Formula	Case	Method	Remark	Result
amorphous SiO2 with 4.1 OH per nm²	band of the bend of OH bonded to Si (the highest in wavenumber of 3 such; one mode per cell) at the reacting site after the step O-H* + SiMe3Cl → O-SiMe3* + HCl, 1.5 nm² cell	GGA-PBEsol	such values missed their lab check in r2SCAN+rVV10; one small patch, and a learned potential made the glass; the product may have lower forms	harmonic vibrational wavenumber ν̃ 1189 cm⁻¹
Zn(iPr-amd)(C2H5) adsorbed on Cu(111)	iPr-amd: N,N'-diisopropylacetamidinate	rev-vdW-DF2	some starts fell apart, so it may be short-lived	nearest-neighbour Zn_ads–Cu_surf distance 2.56 angstrom; nearest-neighbour N_ads–Cu_surf distance 2.10 angstrom; intra-adsorbate Zn–C bond length 2.01 angstrom; length of the longest C-C bond within the adsorbed species 1.53 angstrom; intra-adsorbate Zn–N bond length 2.10 angstrom; longest carbon-nitrogen bond length in the adsorbate 1.50 angstrom
a-Ta2O5 (4.7 OH/nm²)	bis(ethylcyclopentadienyl)ruthenium adsorbed on a full inhibitor layer of (dimethylamino)trimethylsilane (bound by SiMe3(NMe2) + H* → SiC3H9* + C2H7N; 3.9 per nm²), 1.27 nm² cell	transition-state theory on rev-vdW-DF2//r2SCAN+rVV10	not checked against measurements; crowded by its periodic images; one patch of a glass that a learned potential made; the slab has a lower form; with estimated vibrations	activation energy for molecular desorption from the Arrhenius equation at 250 °C 0.64 eV; log10(k_des/s⁻¹) for molecular desorption at 150 °C 10.6; log10(k_des/s⁻¹) for molecular desorption at 250 °C 12.1; log10(k_des/s⁻¹) for molecular desorption at 350 °C 13.1
the gas-phase dissociative electron attachment e⁻ + GaMe2(NEt2) → GaMe(NEt2)⁻ + CH3	-	B2GP-PLYP-D3(BJ)//ωB97X-D3(BJ)	not checked against measurements	minimum energy thermochemically required for the reaction at 0 K 2.01 eV
Ru (0001), bare	reaction benzotriazole → C6H4N3* + H* (by C-H scission), 1.01 nm² cell	optB88-vdW//r2SCAN+rVV10	r2SCAN+rVV10 missed its lab check on barriers	reaction barrier from the adsorbed state 0.87 eV; energy of the transition state with respect to the separated reactants -1.58 eV
TiF* dissociation to Ti* + F* at the Si/Ti-terminated Ti5Si3(0001) surface	-	harmonic transition-state theory on RPBE//rev-vdW-DF2	its magnetic state may differ from rev-vdW-DF2's; the program warned about an electronic state	log10(k_rev/s⁻¹) at 300 °C, per site at unit coverages 5.7
antipolar orthorhombic ZrO2 (Pbca) with 3.12% of the cations replaced by Gd and 1.56% of the anions by F	stress-free, one quasi-random Zr31GdO63F cell	r2SCAN+rVV10	-	effective coordination number of F 3.0; d_mean(F), bond length 2.226 angstrom
polar orthorhombic HfO2 with Ce substituting for 6.25% of the cations	(001) film at +1% biaxial strain, one quasi-random Hf30Ce2O64 cell	r2SCAN+rVV10	-	mass density ρ 10.142 g/cm³; effective IR-active phonon frequency 292 cm⁻¹
the reaction CH2CH* → C2H2* + H* on Si-terminated PtSi(011) (axes b < a < c)	-	optB88-vdW//rev-vdW-DF2	the same calculation in rev-vdW-DF2 missed its lab check	transition-state energy relative to the adsorbed reactant 1.58 eV
gas-phase reaction Al(CH3)2Cp → Al(CH2)Cp + CH4	-	transition-state theory on PBE0-D3(BJ) with Lindemann falloff	the same calculation in ωB97M-V missed its lab check on main-group rates	log10 of the rate coefficient in s⁻¹ at 300 °C with N2 as bath gas at 100 Pa -14.3
interstitial H in amorphous In-Ga-Zn oxide (In:Ga:Zn = 3:2:1)	174-atom sample no. 1, Fermi level at the conduction band minimum, against ½H2	DD-PBE0	a learned potential made the glass; not checked against measurements	formation energy of the energetically most favourable site, charge +1 -0.73 eV; energy of formation at the most favourable site (charge -1, only the hydride included at -1) 0.29 eV
gaseous BMe2(OAc)	name: (acetato)dimethylborane	ωB97X-D3(BJ)	-	distance from the boron centre to a ligand carbon atom 1.581 angstrom; distance from the boron centre to a ligand oxygen atom 1.628 angstrom; C–B–C valence angle 122 deg; θ(C–B–O) 112 deg; O–B–O valence angle 80 deg